{"compound": "AlAgPdHf", "space_group": "F-43m", "method": "DFT-LDA", "average DOS within approximately ±0.2 eV of the Fermi level [states/eV per atom]": 0.385, "mean Fermi speed [10⁵ m/s]": 5.353}
{"compound": "AlCu3", "space_group": "Pmm2", "method": "revTPSS", "average DOS within approximately ±0.2 eV of the Fermi level [states/eV per atom]": 0.278, "mean Fermi speed [10⁵ m/s]": 9.204}
{"compound": "AuCuLaMg", "space_group": "R3m", "method": "N12", "average DOS within approximately ±0.2 eV of the Fermi level [states/eV per atom]": 0.719, "mean Fermi speed [10⁵ m/s]": 4.569}
{"compound": "CdAgPdBa", "space_group": "R3m", "method": "DFT (PBEsol)", "average DOS within approximately ±0.2 eV of the Fermi level [states/eV per atom]": 0.456, "mean Fermi speed [10⁵ m/s]": 5.909, "arithmetic mean of the Voigt and Reuss shear moduli [GPa]": 19.96, "Hill Young's modulus EH [GPa]": 52.36, "C11 [GPa]": 96.45, "C12 [GPa]": 48.80}
{"compound": "CoTa2", "space_group": "I4/mcm", "system": "-3% biaxial strain parallel to (001), zero out-of-plane strain", "method": "r2SCAN meta-GGA", "average DOS within approximately ±0.2 eV of the Fermi level [states/eV per atom]": 0.748, "E_strained − E_unstrained [meV atom⁻¹]": 52.12, "average in-plane normal stress (+ tensile, − compressive) [GPa]": -19.42}
{"compound": "CsKTl2Pb2", "space_group": "P4mm", "method": "DFT (PBEsol)", "remark": "doubtful", "average DOS within approximately ±0.2 eV of the Fermi level [states/eV per atom]": 0.337}
{"compound": "YScNb2Ge2", "space_group": "P4mm", "method": "optB86b-vdW", "average DOS within approximately ±0.2 eV of the Fermi level [states/eV per atom]": 1.055}
{"compound": "TiS2", "space_group": "P42/mnm", "method": "r2SCAN meta-GGA", "average DOS within approximately ±0.2 eV of the Fermi level [states/eV per atom]": 0.076}
{"compound": "Rh", "space_group": "P63/mmc", "method": "r2SCAN+rVV10", "remark": "doubtful", "average DOS within approximately ±0.2 eV of the Fermi level [states/eV per atom]": 1.403}
{"compound": "L21 Co2MnSi", "system": "+1% equibiaxial strain in (001)", "observed": "unstrained Co2MnSi (L21, Fm-3m): ordered moment 3.6 μB (for Mn)", "method": "PBEsol+SOC", "average DOS within approximately ±0.2 eV of the Fermi level [states/eV per atom]": 0.305, "max. atomic spin moment ms [μ_B]": 2.956, "largest absolute orbital contribution to an atom's magnetic moment [μ_B]": 0.027}
{"compound": "PbSi3CGe3", "space_group": "R3m", "method": "optB86b-vdW", "average DOS within approximately ±0.2 eV of the Fermi level [states/eV per atom]": 0.051}
{"compound": "TiFeO3", "space_group": "Amm2", "observed": "TiFeO3 (R-3): ordered moment 4 μB (for Fe, approximate, neutron diffraction)", "method": "DFT (PBEsol)", "average DOS within approximately ±0.2 eV of the Fermi level [states/eV per atom]": 0.338, "spin polarization near the Fermi level [%]": -95.83, "max. atomic spin moment ms [μ_B]": 3.335}
{"compound": "Y2MnCo2", "space_group": "Immm", "method": "r2SCAN meta-GGA", "average DOS within approximately ±0.2 eV of the Fermi level [states/eV per atom]": 0.781, "spin polarization near the Fermi level [%]": -14.97, "max. atomic spin moment ms [μ_B]": 3.704}
{"compound": "AlPdCaSi2", "space_group": "I-4m2", "method": "DFT (PBEsol)", "average DOS within approximately ±0.2 eV of the Fermi level [states/eV per atom]": 0.218, "arithmetic mean of the Voigt and Reuss shear moduli [GPa]": 55.99, "Hill Young's modulus EH [GPa]": 142.1, "C11 [GPa]": 165.8, "C12 [GPa]": 51.45, "C13 [GPa]": 71.23}
{"compound": "Al3MoY4", "space_group": "I4/mmm", "method": "DFT-LDA", "average DOS within approximately ±0.2 eV of the Fermi level [states/eV per atom]": 0.776}
{"compound": "Zn4ScCa", "space_group": "Pmmm", "system": "+2% equibiaxial strain in (001)", "method": "HSE06 hybrid DFT", "average DOS within approximately ±0.2 eV of the Fermi level [states/eV per atom]": 0.474, "E_strained − E_unstrained [meV atom⁻¹]": 5.755, "average in-plane normal stress (+ tensile, − compressive) [GPa]": 2.259}
{"compound": "Sc3N2", "space_group": "P-3m1", "system": "+1.5% biaxial strain parallel to (0001), zero out-of-plane strain", "method": "DFT (PBEsol)", "average DOS within approximately ±0.2 eV of the Fermi level [states/eV per atom]": 0.314, "E_strained − E_unstrained [meV atom⁻¹]": 7.181, "average in-plane normal stress (+ tensile, − compressive) [GPa]": 5.367}
{"compound": "Cu5Ag", "space_group": "P4/mmm", "system": "[110] axis strained uniaxially by +0.75%", "method": "r2SCAN meta-GGA", "average DOS within approximately ±0.2 eV of the Fermi level [states/eV per atom]": 0.289, "E_strained − E_unstrained [meV atom⁻¹]": 0.289, "σ (uniaxial, tension positive) [GPa]": 0.605}
{"compound": "BaAgInGa2", "space_group": "Imm2", "method": "DFT-LDA", "average DOS within approximately ±0.2 eV of the Fermi level [states/eV per atom]": 0.393}
{"compound": "CdIr2Y2", "space_group": "Immm", "method": "N12", "average DOS within approximately ±0.2 eV of the Fermi level [states/eV per atom]": 0.627}
{"compound": "NiTiP", "space_group": "P63/mmc", "method": "r2SCAN meta-GGA", "average DOS within approximately ±0.2 eV of the Fermi level [states/eV per atom]": 0.637, "free-carrier plasma energy averaged over all directions [eV]": 3.705, "in-plane Drude plasma frequency [eV]": 3.424, "Drude plasma energy ħω_p along the c axis [eV]": 4.211, "product of resistivity and electron mean free path, averaged over directions [10⁻¹⁶ Ω m²]": 11.92, "resistivity–mean free path product in the basal plane [10⁻¹⁶ Ω m²]": 13.43}
{"compound": "RuHfN", "space_group": "P4/nmm", "method": "OFR2", "average DOS within approximately ±0.2 eV of the Fermi level [states/eV per atom]": 0.634}
{"compound": "Sn2Mn2Y", "space_group": "I4/mmm", "system": "lattice fixed to that of YMn2Ge2", "method": "r2SCAN meta-GGA", "average DOS within approximately ±0.2 eV of the Fermi level [states/eV per atom]": 0.578, "spin polarization near the Fermi level [%]": -30.50, "max. atomic spin moment ms [μ_B]": 3.474}
{"compound": "SnCd2SrSi", "space_group": "I4mm", "method": "HSE06 hybrid DFT", "remark": "doubtful", "average DOS within approximately ±0.2 eV of the Fermi level [states/eV per atom]": 0.190}
{"compound": "AuZrCl6", "space_group": "P-1", "system": "-3% equibiaxial strain in (010)", "method": "r2SCAN+D3(BJ)", "average DOS within approximately ±0.2 eV of the Fermi level [states/eV per atom]": 0.568, "E_strained − E_unstrained [meV atom⁻¹]": 10.90, "average in-plane normal stress (+ tensile, − compressive) [GPa]": -2.391}
{"compound": "Ni2Nb", "space_group": "I4/mmm", "method": "DFT (PBEsol)", "average DOS within approximately ±0.2 eV of the Fermi level [states/eV per atom]": 0.599, "mean Fermi speed [10⁵ m/s]": 3.339, "arithmetic mean of the Voigt and Reuss shear moduli [GPa]": 66.19, "Hill Young's modulus EH [GPa]": 180.5, "C11 [GPa]": 261.9, "C12 [GPa]": 229.5}
{"compound": "AlCuAu4", "space_group": "Cmmm", "method": "r2SCAN meta-GGA", "average DOS within approximately ±0.2 eV of the Fermi level [states/eV per atom]": 0.291, "free-carrier plasma energy averaged over all directions [eV]": 7.834, "product of resistivity and electron mean free path, averaged over directions [10⁻¹⁶ Ω m²]": 9.337}
{"compound": "MoBaSbO6", "space_group": "P312", "method": "r2SCAN meta-GGA", "average DOS within approximately ±0.2 eV of the Fermi level [states/eV per atom]": 0.291}
{"compound": "B4N2PAs", "space_group": "P3m1", "system": "at 3 GPa", "method": "DFT-LDA", "average DOS within approximately ±0.2 eV of the Fermi level [states/eV per atom]": 0.061}
{"compound": "Ti3S3Se2Te", "space_group": "R3", "method": "AM05", "average DOS within approximately ±0.2 eV of the Fermi level [states/eV per atom]": 0.335}
{"compound": "CuRhF4", "space_group": "Cmmm", "method": "r2SCAN+D3(BJ)", "average DOS within approximately ±0.2 eV of the Fermi level [states/eV per atom]": 0.293, "max. atomic spin moment ms [μ_B]": 0.485}
{"compound": "V3NbTa", "space_group": "Cm", "system": "3 GPa", "method": "HSE12s", "average DOS within approximately ±0.2 eV of the Fermi level [states/eV per atom]": 0.981}